Computed values

| Compound | Space group | Case | Theory | Remark | Surface energy per unit area [J/m²] |
|---|---|---|---|---|---|
| CrRu3 | P63/mmc | (0001) surface, 8.4 Å film | LDA+SOC | doubtful: it includes the strain energy of another functional's geometry | 2.93 |
| BaNiSi (001) | Cmce | t_film = 15.0 Å | GGA-PBEsol | - | 1.26 |
| K2OsO2Cl4 (101) | I4/mmm | t_film = 5.4 Å | r²SCAN | - | 0.09 |
| La4Y4Sc (001) | I4/mmm | t_film = 10.1 Å | r2SCAN+SOC | doubtful: it includes the strain energy of another functional's geometry | 0.86 |
| Ti3Zn2Ga (110) | P4/mmm | t_film = 7.9 Å | PET-MAD-S 1.6 (machine-learned potential) | - | 1.89 |
| LaNb2O6 | C2/m | (110) surface, 3.7 Å film | HSE | doubtful: it includes the strain energy of another functional's geometry | 0.76 |
| Fe8Zn (110) | I4/mmm | t_film = 11.9 Å | r²SCAN | - | 2.60 |
| Sc3Ga (111) | Pm-3m | t_film = 10.0 Å | GGA-PBEsol | - | 1.36 |
| Ag2SnTiS4 (110) | Pmn21 | t_film = 10.5 Å | HISS | doubtful: it includes the strain energy of another functional's geometry | 0.10 |
| ScHfCoZn (110) | P4mm | t_film = 6.7 Å | HSE | doubtful: it includes the strain energy of another functional's geometry | 1.79 |
| Pd5Au2Zn2 | C2/m | (100) surface, 11.2 Å film | HSE | doubtful: it includes the strain energy of another functional's geometry | 1.33 |
| CsPdBr3 | C2/c | (110) surface, 6.3 Å film | HSE | doubtful: it includes the strain energy of another functional's geometry | 0.09 |